Simulation summary

* HfVO4 [I41md], (110) surface, 7.1 Å film: r2SCAN meta-GGA net moment 0.17 μB per atom